Be5Au/GaN (0001) contact by r2SCAN -> specific interfacial energy -0.46 J m⁻²
NbSi2 on InGaAs2(110) by r2SCAN -> specific interfacial energy 1.50 J m⁻²
MgRh/SiGe (110) contact by r2SCAN -> specific interfacial energy -0.64 J m⁻²
NbS/GaAs (110) contact by r2SCAN -> specific interfacial energy 0.27 J m⁻²
Rh2Si on Si(111), with segregated Ba by r2SCAN -> specific interfacial energy -0.14 J m⁻²
IrSi/Si (111) contact by r2SCAN -> specific interfacial energy 0.86 J m⁻²
Ta2Si on Si(001), with segregated B by r2SCAN -> specific interfacial energy 1.39 J m⁻²
Sc3Si5/Si (110) contact, with C segregation by r2SCAN -> specific interfacial energy 1.04 J m⁻²
LaTe/3C-SiC (001) contact by r2SCAN -> specific interfacial energy 1.38 J m⁻²
CoSi2/CdSe (10-10) contact by r2SCAN -> specific interfacial energy 1.71 J m⁻²
CoSi2/InAlAs2 (110) contact by r2SCAN -> specific interfacial energy 1.53 J m⁻²
Lu3Si5/Si (110) contact, with Au segregation by r2SCAN -> specific interfacial energy 0.55 J m⁻²
Cr3Ge/AlGaN2 (10-10) contact by r2SCAN -> specific interfacial energy 2.72 J m⁻²
WSi2/F-terminated diamond (001) contact by r2SCAN -> specific interfacial energy -1.51 J m⁻²
AuGa/SiGe (110) contact by r2SCAN -> specific interfacial energy 0.79 J m⁻²
NbB2/c-BN (001) contact by r2SCAN -> specific interfacial energy 4.14 J m⁻²
Pd5B2/InAlP2 (001) contact by r2SCAN -> specific interfacial energy 0.60 J m⁻²
IrGa/SiGe (001) contact by r2SCAN -> specific interfacial energy 0.40 J m⁻²
Sc3In/SiGe (110) contact by r2SCAN -> specific interfacial energy -0.30 J m⁻²
ScP/ZnO (0001) contact by r2SCAN -> specific interfacial energy -2.49 J m⁻²
VGe2 on AlN(10-10) by r2SCAN -> specific interfacial energy 2.02 J m⁻²
In/CdZnTe2 (001) contact by r2SCAN -> specific interfacial energy 0.14 J m⁻²
Ti5Si3/Si (110) contact, with Be segregation by r2SCAN -> specific interfacial energy 0.74 J m⁻²
Sn/Si (110) contact by r2SCAN -> specific interfacial energy 0.57 J m⁻²
Nb3Pb/6H-SiC (000-1) contact by r2SCAN -> specific interfacial energy 1.28 J m⁻²
LaPd5/Cd2SeTe (001) contact by r2SCAN -> specific interfacial energy -0.23 J m⁻²
Tm/AlGaAs2 (001) contact by r2SCAN -> specific interfacial energy -2.50 J m⁻²
Ti5Sn3/GaN (0001) contact by r2SCAN -> specific interfacial energy -0.78 J m⁻²
TiC/InAlP2 (001) contact by r2SCAN -> specific interfacial energy 0.74 J m⁻²
Ru2P/AlN (0001) contact by r2SCAN -> specific interfacial energy 2.09 J m⁻²
HfZn2 on AlN(0001) by r2SCAN -> specific interfacial energy 0.77 J m⁻²
Au/InAlAs2 (001) contact by r2SCAN -> specific interfacial energy 0.42 J m⁻²